Calculated properties

Crystal & Space group & Theory & Absolute difference between majority- and minority-spin VBM energies [eV] & Absolute difference between majority- and minority-spin CBM energies [eV] \\
\hline
CsYCoBr6 & No. 5 & r²SCAN+U+rVV10 & 0.12 & 1.35 \\
Ag2BiZnF8 & No. 10 & r2SCAN meta-GGA & 0.43 & 3.17 \\
Cs2Ag2UTe4 & No. 12 & r²SCAN+rVV10 & 0.17 & 1.05 \\
NaPaI4 & C2/m & r²SCAN+rVV10 & 2.34 & 0.22 \\
LiV3O3F7 & P1 & r²SCAN+U & 0.27 & 0.01 \\
Sr4RhO6 & No. 167 & r2SCAN meta-GGA & 0.19 & 2.21 \\
GdRhTe & No. 216 & r2SCAN meta-GGA & 0.22 & 0.34 \\
Tl2Mn3F8 & No. 12 & r²SCAN+U & 1.63 & 0.15 \\
Cs2NpPuSe4 & No. 10 & r²SCAN+rVV10 & 1.73 & 0.74 \\
Rb6RuF12 & No. 148 & r2SCAN meta-GGA & 0.44 & 3.19 \\
Li3CrCl6 & No. 148 & r²SCAN+U & 0.14 & 1.31 \\
RbV(SO4)2 & No. 147 & r²SCAN+U & 1.56 & 1.30 \\